With r2SCAN+rVV10, we obtain for a neutral Cl interstitial (Cl_i) in manganese tetrachloride (space group No. 15) (30-atom cell) a net spin magnetic moment per cell of 19 Bohr magnetons and a maximum site-projected spin moment of 3.635 Bohr magnetons.